Calculated properties

compound, case, theory, remark, result
"originally adsorbate-free bixbyite In₂O₃(111) following oxygen-to-bromine exchange (6.8 O removed per nm², 2 Br added per O removed)", "reaction O(surface) + 2 HBr(g) → 2 Br(surface) + H2O(g), simulation cell with a 1.78 nm² cross-section parallel to the surface", rev-vdW-DF2//r2SCAN+rVV10, "not checked against measurements; a rebuilt layer, which a real surface needn't reach", "mean ΔE_rxn from zero up to this coverage -1.69 eV; avg. reaction energy, initial coverage 5.1 nm⁻², final coverage as stated -1.01 eV"
"fluorinated (001) surface of monoclinic ZrO₂, with 7.5 bridging F per nm², after adsorbing 1.9 HF per nm²", "reaction HF(g) → HF(surface, split or whole), simulation cell with a 1.07 nm² cross-section parallel to the surface", r2SCAN+rVV10, not checked against measurements, "mean ΔE_rxn from zero up to this coverage -1.62 eV; avg. reaction energy, initial coverage 0.9 nm⁻², final coverage as stated -1.72 eV"
"HCl-exposed β-Si₃N₄(0001) with 6.0 NH₂/nm² and 6.0 NH/nm², after 2.7 HCl/nm² had adsorbed", "reaction HCl(g) → HCl(surface, split or whole), simulation cell with a 1.50 nm² cross-section parallel to the surface", r2SCAN+rVV10, not checked against measurements, "mean ΔE_rxn from zero up to this coverage -1.21 eV; avg. reaction energy, initial coverage 1.3 nm⁻², final coverage as stated -1.27 eV"
"hydroxylated wurtzite ZnO(0001), with 5.6 bridging OH per nm², after replacing 1.8 OH per nm² by Br", "reaction OH(surface) + 1/2 Br2(g) → Br(surface) + 1/2 O2(g) + 1/2 H2(g), 1.08 nm² cell", r2SCAN+rVV10, "not checked against measurements; a rebuilt layer, which a real surface needn't reach; the polar slab has an unscreened field", mean ΔE_rxn from zero up to this coverage 0.58 eV
clean Al(111) surface after uptake of 1.2 O atoms/nm², "reaction H2O(g) → O(surface) + H2(g), simulation cell with a 0.83 nm² cross-section parallel to the surface", r2SCAN+rVV10, this method missed its lab check, mean ΔE_rxn from zero up to this coverage -2.08 eV
"initially bare Mo(100), after adsorbing 7.6 Cl per nm²", "reaction Cl(g) → Cl(surface), 0.79 nm² cell", rev-vdW-DF2//r2SCAN+rVV10, r2SCAN+rVV10 missed its lab check; r2SCAN+rVV10's magnetism here may be an artefact, mean ΔE_rxn from zero up to this coverage -4.44 eV
"germanium (100) surface, initially bare with p(2×2) buckled dimers, with 7.8 × 10¹⁴ H atoms/cm² adsorbed", "reaction 1/2 H2(g) → H(surface), simulation cell with a 1.28 nm² cross-section parallel to the surface", HSE06//r2SCAN+rVV10, "r2SCAN+rVV10 missed its lab check on metals; a rebuilt layer, which a real surface needn't reach", "mean ΔE_rxn from zero up to this coverage -0.51 eV; avg. reaction energy, initial coverage 6.2 nm⁻², final coverage as stated 0.04 eV"
clean W(110) surface after uptake of 4.7 Cl atoms/nm², "reaction 1/2 Cl2(g) → Cl(surface), simulation cell with a 0.85 nm² cross-section parallel to the surface", r2SCAN+rVV10, this method missed its lab check, "mean ΔE_rxn from zero up to this coverage -3.07 eV; avg. reaction energy, initial coverage 3.5 nm⁻², final coverage as stated -3.04 eV"
"initially bare Cu(110), after adsorbing 16.7 F per nm²", "reaction HF(g) → F(surface) + 1/2 H2(g), 0.72 nm² cell", RPBE//r2SCAN+rVV10, "r2SCAN+rVV10 missed its lab check; a rebuilt layer, which a real surface needn't reach", mean ΔE_rxn from zero up to this coverage 0.35 eV
"initially bare Ru(0001), after adsorbing 1.3 N per nm²", "reaction 1/2 N2(g) → N(surface), 0.76 nm² cell", rev-vdW-DF2//r2SCAN+rVV10, r2SCAN+rVV10 missed its lab check, mean ΔE_rxn from zero up to this coverage -1.26 eV
"amorphous HfO₂ with an initial OH density of 6.7 × 10¹⁴ cm⁻², after adsorbing 1.7 × 10¹⁴ HCl cm⁻²", "reaction HCl(g) → HCl(surface, split or whole), simulation cell with a 1.20 nm² cross-section parallel to the surface", RPBE//r2SCAN+rVV10, not checked against measurements; one patch of a glass that a learned potential made, "mean ΔE_rxn from zero up to this coverage -0.76 eV; avg. reaction energy, initial coverage 0.8 nm⁻², final coverage as stated -0.99 eV"
"silicon (100) surface, initially bare with p(2×2) buckled dimers, with 1.7 × 10¹⁴ Cl atoms/cm² adsorbed", "reaction 1/2 Cl2(g) → Cl(surface), simulation cell with a 1.18 nm² cross-section parallel to the surface", HSE06//r2SCAN+rVV10, r2SCAN+rVV10 missed its lab check on metals, mean ΔE_rxn from zero up to this coverage -2.67 eV